Compound & Symmetry & Case & Functional & Remark & Result \\
\hline
indium gallium zinc oxide (ZnInGaO4) & R3m & Ag_Zn & r2SCAN & - & Bader charge of the Ag atom (defect charge +1) 1.14 e; Bader charge of the Ag atom (defect charge 0) 0.94 e; Bader charge of the Ag atom (defect charge -1) 0.58 e \\
carbon (C) & Fd-3m & Sc_C, ground-state configuration in each charge state & DD-r²SCAN & - & relaxation volume (charge 0) 13.0 Å³; slope of the formation energy with tensile biaxial strain in the (001) plane (charge 0, minimum over orientations) -723 meV/%; slope of the formation energy with tensile biaxial strain in the (001) plane (charge 0, maximum over orientations) -655 meV/%; slope of the formation energy with tensile strain under uniaxial stress along [110] (charge 0, minimum over orientations) -498 meV/%; slope of the formation energy with tensile strain under uniaxial stress along [110] (charge 0, maximum over orientations) -218 meV/% \\
α-alumina & - & Cl_O–N_O center, charge +2, atom: Al with 3 O at 1.73 to 1.77 Å, 1 N at 2.11 Å and 1 Cl at 2.14 Å, 2.1 Å from the defect & r2SCAN & - & Bader charge of Al (ground state) 2.47 e; change in the Bader charge of Al (from the perfect crystal) -0.04 e \\
Br atom elimination from GeFBr2 upon gas-phase electron capture to leave the GeFBr⁻ anion & - & - & B2GP-PLYP-D3(BJ)//ωB97X-D3(BJ) & not checked against measurements & thermochemical threshold energy at 0 K 0.12 eV \\
H-terminated Si(100)-(2×1) (one H per dimer atom) & - & band of the bend of SiH bonded to three Si (6 modes per cell) at the reacting site before the step Si-H* + Hf(NEtMe)4 → Si-Hf(NEtMe)3* + HNEtMe, cell area 1.2 nm² & PBEsol & - & harmonic wavenumber (intensity-weighted mean) 582 cm-1 \\
isolated neutral N–Mg atom pair & - & lowest electronic state found, relative to the separated-atom limit & scalar-relativistic r²SCAN & not checked against measurements & interaction energy (0.7 Å apart) 81.77 eV; interaction energy (0.8 Å apart) 52.49 eV; interaction energy (0.9 Å apart) 35.24 eV; interaction energy (1 Å apart) 24.06 eV; interaction energy (1.1 Å apart) 16.23 eV; interaction energy (1.2 Å apart) 10.57 eV \\
Ru(0001), with a full layer of H in fcc hollows & - & F atom (bonded to Ru of the surface; F-surface Ru 2.10 Å) of reacted ClF3 (split into ClF2 (on Ru) and F (on Ru)), coverage 0.99 per nm² & r²SCAN+rVV10 & other products may be lower & height above the adsorbate-free surface's top heavy atom 2.1 Å \\
α-quartz SiO2(0001) with 9.7 geminal silanols per nm² & - & reacted W(NtBu)2(NMe2)2 (turned into C12H31N4W (with H from the slab, on O)), coverage 0.70 per nm² & r²SCAN on r²SCAN+rVV10 geometries & other products may be lower & shift of the vacuum level by the adsorbate (relative to the adsorbate-free surface) -0.71 eV \\